Calculated properties

Calculations on B at the coincidence interface of Cu(111) with Ru(0001) (most stable site, one solute atom per 0.72 nm², matched at 13:12 surface cells, rotated by 16.1°, Ru strained by -2.7% and -2.7%) with r²SCAN (remark: an idealized interface, with no sites tried inside the Ru) yield a minimum B-Cu distance from the solute of 1.97 Å, a minimum B-Ru distance from the solute of 2.02 Å, a Bader partial charge of the B impurity atom of -0.11 e and a Voronoi polyhedral volume of the B solute atom of 8.6 Å3. Calculations on B at the Σ11 (113)[1-10] symmetric tilt grain boundary of fcc Cu (optimal segregation site, A = 0.85 nm² per solute atom) with r²SCAN yield a minimum B-Cu distance from the solute of 2.01 Å, a Bader partial charge of the B impurity atom of -0.34 e and a Voronoi polyhedral volume of the B solute atom of 7.7 Å3.